Simulation summary

Zn3(SO4)S2 (P21) / PBE / V/N: 15.9 Å^3/atom
Br2Na (C2/m, No. 12) / r2SCAN / net magnetic moment μ: 0.00 μ_B/atom